Calculated properties

Formula	Symmetry	Case	Method	Remark	Result	experiment
Li3Ta3B8	R-3m	-	r2SCAN	-	E_f -0.55 eV atom⁻¹	-
Ni43Au14Al2	P-3	-	r2SCAN	the magnetic order is undecided	net magnetic moment μ 0.49 μB per atom	-
C₇Hf₈N₈Ti₈	R-3m	-	PBEsol	-	net magnetic moment μ 0.00 μB per atom	-
N₅RbTi₄	R-3m	-	r2SCAN	-	calculated electronic band gap 0.00 eV	-
Ag₂CdS₄Si	P2₁	-	r2SCAN	-	cell volume per atom 22.3 Å^3/atom	-
Ca3P2	R-3c	-	r2SCAN	-	crystal density 2.09 g/cm^3; energy above the convex hull of competing phases 35 meV/atom; cohesive energy per atom 3.90 eV atom⁻¹	Ca3P2 (phase not stated): density 2.51 g/cm³
Ba₅In₂NbO₁₀	P4/mmm	-	r2SCAN	-	E_f -2.67 eV atom⁻¹	-
Ga₂Pd₃Sn₄	P-3m1	(10-12)-oriented surface	r2SCAN	-	surface energy 0.65 J/m^2	-